Calculated properties

reaction MoO2ClBr(g) → MoO2Br(g) + Cl(g); ωB97M-V//ωB97X-D3(BJ) (remark: not checked against measurements); ΔE_diss(0 K): 4.10 eV
gas-phase dissociation ZrMeCl → ZrMe + Cl; PBE0-D3(BJ)//ωB97X-D3(BJ) (remark: not checked against measurements; a ground state's spin is unsure); ΔE_diss(0 K): 5.30 eV
reaction GeH(NH2)3(g) → Ge(NH2)3(g) + H(g); PBE0-D3(BJ)//ωB97X-D3(BJ) (remark: not checked against measurements); ΔE_diss(0 K): 3.27 eV
gas-phase dissociation BMe2F → BMeF + CH3; PBE0-D3(BJ)//ωB97X-D3(BJ) (remark: not checked against measurements); ΔE_diss(0 K): 4.40 eV